Calculated properties

* LiLaSn2O6 (space group I-42m): DFT-PBEsol formation energy -2.2 eV per atom
* PbB2SnO6 (space group R-3): DFT-PBEsol lattice constant a 4.979 Å, lattice constant c 16.90 Å, density 6.091 g/cm³, mean distance to the nearest neighbour 1.566 Å
* In2PAs (space group Pmn21), -1% uniaxial strain along [100]: DFT (LDA) theoretical band gap 0.0 eV
* Zr2TaNbN4 (space group P2/m), at 8 GPa: DFT-PBE density of states within about 0.2 eV of the Fermi level 0.354 states/eV per atom
* ordered Hg0.5Zn0.5Se0.5Te0.5 (space group R3m), -1% axial strain in the [0001] direction: SCAN theoretical band gap 0.0 eV
* TiFeO2F2 (space group C2/c): PBE+U lattice constant a 11.11 Å, lattice constant b 5.617 Å, lattice constant c 5.075 Å, β of the conventional cell 115.2 °
* HfSiO4 (space group P2): DFT-PBEsol formation energy -3.1 eV per atom [experimental value: HfSiO4 (hafnon (zircon structure), I41/amd): formation enthalpy -2050.6 kJ/mol, or -3.5422 eV/atom (298 K, drop solution calorimetry)]
* Ti3Sn (space group Pm-3m): DFT-PBEsol lattice constant a 4.111 Å, density 6.271 g/cm³, mean distance to the nearest neighbour 2.907 Å [experimental value: Ti3Sn (P63/mmc): density 6 g/cm³]
* Sn2HgSeTe2 (space group P-3m1), (0001) in-plane biaxial strain of -1.5%: rSCAN density of states within about 0.2 eV of the Fermi level 0.354 states/eV per atom
* AgGeF6 (space group P-1): DFT-r2SCAN density of states within about 0.2 eV of the Fermi level 0.623 states/eV per atom
* HfZrTi2Se8 (space group Pmm2): PW91 net magnetic moment 0.1 μB per atom
* CoNi3Si8 (space group Pm-3m): DFT-r2SCAN (remark: doubtful) density of states within about 0.4 eV of the Fermi level 0.155 states/eV per atom